Computed values

- third intermediate in the aqueous cleavage of the Ge-N bond of GeF3-NHGe(OH)3 (a cluster model of the oxidised surface of a nitride of Ge) by HCl, 3 further explicit waters, etchant at 1 mol/L, its parts already together, associative path; at this point: adduct: ωB97M-V/SMD//B3LYP-D4 Wiberg bond order (WBO) of the germanium–nitrogen bond to the leaving group 0.48, charge of the central Ge in Knizia's intrinsic atomic orbital scheme 1.66 e, partial charge on the leaving nitrogen from intrinsic atomic orbital analysis -0.89 e